{"compound": "amorphous In-Ga-Zn oxide (In:Ga:Zn = 1:4:1)", "system": "O atom (of a hydroxyl; neighbours Ga at 1.86 Å (which has 4 O), In at 2.11 Å (5 O); H at 0.994 Å; 0.99 Å from the defect) at interstitial H (charge -1; as a hydroxyl; nearest metals Ga at 2.4 Å, In at 2.4 Å, Ga at 2.6 Å, Ga at 2.7 Å and Ga at 3.3 Å)", "method": "LAK ΔSCF on r2SCAN geometries", "remark": "a learned potential made the glass; metals trap two of the electrons, and in HSE06 such forms are almost never as stable as charge +1; includes a lasting rearrangement of the glass; without the cell's charged background, about 0.2 eV higher per unit of positive charge", "XPS chemical shift ΔE_b of the O 1s level relative to its mean in the defect-free film [eV]": 1.49}